CdZnF4 in No. 65, at 6 GPa by DFT (PBEsol) -> longest distance from F to its first shell of neighbours 2.190 Å, change in volume -5.221 %
CsRbBi2F8 in No. 10, +0.5% biaxial strain in the (010) plane by DFT (PBEsol) -> longest distance from F to its first shell of neighbours 2.595 Å, strain normal to the (010) plane -0.429 %
Sn2NF in No. 31 by rev-vdW-DF2 -> longest distance from F to its first shell of neighbours 2.309 Å
NaCoZr2F11 in No. 12, +1% uniaxial strain along [010] by DFT (PBEsol) -> longest distance from F to its first shell of neighbours 2.506 Å, mean transverse strain -0.157 %
HfF2I2 in No. 65, -0.8% uniaxial strain along [100] by PBE+D3(BJ) -> longest distance from F to its first shell of neighbours 2.070 Å, mean transverse strain 0.070 %
Na2CuF4 in No. 14, +0.75% biaxial strain in the (100) plane by DFT (PBEsol) -> longest distance from F to its first shell of neighbours 1.926 Å, strain normal to the (100) plane -0.617 %
Na5LiF6 in No. 12, -1% uniaxial strain along [100] by DFT (PBE) -> longest distance from F to its first shell of neighbours 2.381 Å, mean transverse strain 0.255 %